compound, space group, method, bulk modulus K [GPa]
Ag3Sn2Te5, No. 166, r2SCAN+rVV10, 60
Ni6GaAl, P4/mmm, r²SCAN, 203
Cu4FeAl3O8, R-3m, r2SCAN+U, 178
Ba5Ti4Ge(BO3)10, R-3, r2SCAN+rVV10, 108
Nb3Mn3ZnSi2, No. 189, r²SCAN, 149
Rb8C2I3Br3, No. 166, r²SCAN, 13
CrB-type MnB, -, r²SCAN, 252
K4W2OCl10, No. 139, r2SCAN+U+rVV10, 20